transition-state theory on optB88-vdW//r2SCAN+rVV10 gives the reaction O-H* + HfCp(NMe2)3 → O-Hf(C5H5)(NMe2)2* + HNMe2 (HfCp(NMe2)3 = (cyclopentadienyl)tris(dimethylamido)hafnium) on methyl-functionalized amorphous SiO<sub>2</sub> (model of SiOCH) with 2.8 Si-CH<sub>3</sub>/nm² and 1.4 OH/nm² (A = 1.45 nm², P = 10 Pa) (remark: r2SCAN+rVV10 missed its lab check on sticking probabilities; one patch of a glass that a learned potential made; the slab may have a lower form) a Arrhenius activation energy of the reaction from the adsorbed state (250 °C) of 0.07 eV, a log10 of the rate constant of the reaction from the adsorbed state in s⁻¹ (250 °C) of 11.8, a log10 of the reverse rate constant in s⁻¹ (250 °C) of 3.7 and a log10 of the reaction probability per collision (250 °C) of 0.0.

HSE06 ΔSCF on r2SCAN geometries gives an O atom (neighbours Ga at 1.87 Å (which has 5 O), In at 2.05 Å (5 O), In at 2.14 Å (6 O); 1.94 Å from the defect) at an O vacancy (charge +2; the missing O was bonded to 3 In; nearest metals In at 2.3 Å, In at 2.5 Å, In at 2.7 Å, In at 3.2 Å and Ga at 3.5 Å) in amorphous InGaZnO<sub>4</sub> generated with a cooling rate of 270 K/ps (remark: not checked against measurements; a learned potential made the glass; without the cell's charged background, about 0.2 eV higher per unit of positive charge) a core-level O 1s binding-energy shift (relative to its element's mean in the defect-free film) of -0.63 eV.

RPBE on rev-vdW-DF2 geometries gives one Co atom on free-standing pristine monolayer 1H-TaS2 (remark: the same calculation in r2SCAN+rVV10 missed its lab check) a binding energy (at its deepest site, against the free atom, positive if bound) of 3.48 eV and an energy relative to the free atom (at the transition state for passing through) of -1.11 eV.

HSE06 ΔSCF on r2SCAN+rVV10 geometries gives an N atom (bonded to N) of gaseous nitrous oxide (N2O) (molecule in vacuo) a core-level N 1s binding energy (from the vacuum level, calibrated to one measured line) of 408.73 eV and a core-level N 1s binding-energy shift (relative to N bonded to 3 H in gaseous NH3) of 3.21 eV.

PBE0-D3(BJ)//ωB97X-D3(BJ) predicts that the gas-phase dissociative ionization e⁻ + TeCl(OMe) → TeCl + OCH3⁺ (rearranged) + 2 e⁻ (remark: not checked against measurements) has a thermochemical threshold energy at 0 K of 9.43 eV.

RPBE on r2SCAN+rVV10 geometries predicts that a parallel-plate capacitor of wurtzite-type Al<sub>0.86</sub>Sc<sub>0.14</sub>N(0001) with both Pt(111) plates grounded (single-domain film of 8 cation layers, minority cations ordered in zigzag chains, sharp interfaces, fcc Pt electrodes strained to the film lattice) (remark: not checked against measurements) has an out-of-plane electric field in the film (negative if it opposes the polarization) of 1.2 MV/cm.

r2SCAN-D4//ωB97X-D3(BJ) gives the reactant complex of the gas-phase abstraction AlF3 + SiH3 → AlF2 + SiH3F (doublet) (remark: not checked against measurements) an enthalpy at 298 K relative to the separated reactants of -44.4 kJ/mol.

r2SCAN ΔSCF on r2SCAN+rVV10 geometries gives a Br atom (in Br2Sn; bonded to Sn, and to 3 Cu of the surface; one of 2 alike) of reacted SnBr4 (split into Br2Sn (on Cu) and 2 × Br (on Cu)) on bare Cu(111) (coverage 1.14 per nm²) (remark: its lab check passed, but had no case like this; other products may be lower) a core-level Br 3d5/2 binding energy (from the Fermi level, calibrated to one measured line) of 68.91 eV.

LDA gives GeO<sub>2</sub> in I4<sub>1</sub>/amd (remark: the same calculation in r2SCAN+rVV10 missed its lab check) a static permittivity (at 0 K) of 10.9.

CCSD(T) with measured sublimation enthalpies gives the reaction MoH2Cp2(g) + 2 NH3(g) → Mo(s) + 4 C2H4(g) + 2 HCN(g) a reaction enthalpy at 298 K of 2.94 eV.

HSE06 predicts that Cu on Si's site in 4H-SiC in P63mc (on the 2b site with 4 C neighbours at a mean 1.89 Å) (remark: less sure for a partly filled d or f shell; the host's gap may be too narrow; this method missed its lab check) has a transition level above valence band (-2/-3) of 2.72 eV and a transition level below conduction band (-2/-3) of 0.42 eV.

HSE06-D3(BJ)//r2SCAN+rVV10 predicts that the reaction OH* + BuSH → SBu* + H2O (BuSH = butanethiol) on Si(100)-(2×1):OH,H (one pair per dimer, OH confined to one side of the dimer row) (simulation cell cross-section 1.18 nm²) (remark: r2SCAN+rVV10 missed its lab check on barriers) has an activation barrier (from the adsorbed state) of 1.04 eV and a transition-state energy (relative to the separated reactants) of 0.33 eV.